transition-state theory on rev-vdW-DF2//r2SCAN+rVV10 (no better than guessing on published processes) gives the initial uptake of bis(cyclopentadienyl)ruthenium after the inhibitor bis(dimethylamino)dimethylsilane (100 Pa; a layer with a one-molecule gap in each cell wherever it stays) on bare TiN(100) substrate compared with an amorphous Si₃N₄ substrate exposing 4.3 NH₂ and 4.3 NH sites per nm² (precursor at 10 Pa) (remark: this method missed its lab check on sticking probabilities; first steps on ideal surfaces, not a film's selectivity; one patch of a glass that a learned potential made; the limits are for a further step that takes 1 s or no time; the slab has a lower form; this approach missed its lab check on selectivity; uptake on TiN(100) is rough) a lower-bound estimate of the decadic logarithm of the uptake-rate ratio of TiN(100) to Si₃N₄ at 150 °C of 11.9, a lower-bound estimate of the decadic logarithm of the uptake-rate ratio of TiN(100) to Si₃N₄ at 250 °C of 9.8, a lower-bound estimate of the decadic logarithm of the uptake-rate ratio of TiN(100) to Si₃N₄ at 350 °C of 8.4, an upper bound on log10(r_TiN(100)/r_Si₃N₄) at 150 °C of 16.9, an upper bound on log10(r_TiN(100)/r_Si₃N₄) at 250 °C of 13.9 and an upper bound on log10(r_TiN(100)/r_Si₃N₄) at 350 °C of 11.8.